DFT results

As₂Se₃ (diarsenic triselenide) (C2/m) by r²SCAN -> λ (r2SCAN, 0.1 holes/atom) 0.53, r2SCAN logarithmically averaged phonon energy ħω_log at a doping of 0.1 holes per atom 8.7 meV, r2SCAN-based critical temperature for superconductivity in anisotropic theory under p-type doping of 0.1 holes per atom 1.5 K, superconducting Tc at 0.1 holes/atom (r2SCAN) 1.3 K
Mg₉Si₅ (P6₃/m) by r²SCAN -> λ (r2SCAN, 0.1 holes/atom) 0.56, r2SCAN logarithmically averaged phonon energy ħω_log at a doping of 0.1 holes per atom 17.5 meV, r2SCAN-based critical temperature for superconductivity in anisotropic theory under p-type doping of 0.1 holes per atom 3.7 K, superconducting Tc at 0.1 holes/atom (r2SCAN) 3.3 K
BiSb₃Te₆ (R3m) by r²SCAN -> λ (r2SCAN, 0.1 holes/atom) 0.50, r2SCAN logarithmically averaged phonon energy ħω_log at a doping of 0.1 holes per atom 6.6 meV, r2SCAN-based critical temperature for superconductivity in anisotropic theory under p-type doping of 0.1 holes per atom 0.8 K, superconducting Tc at 0.1 holes/atom (r2SCAN) 0.8 K